Computed values

1. amorphous InGaZnO4 (cooled at 270 K/ps), O atom (bonded to 3 Ga at 1.80 to 1.99 Å), defect-free, quenched sample 4: r²SCAN (remark: such values missed their lab check; a learned potential made the glass) C_Q(¹⁷O) 4.45 MHz, quadrupolar asymmetry parameter η_Q 0.44